GGA-PBEsol predicts that Sn4ZnRu [I4/mcm] (remark: doubtful) has an electronic DOS in a window of about ±0.4 eV centered on the Fermi energy of 0.299 states/eV per atom.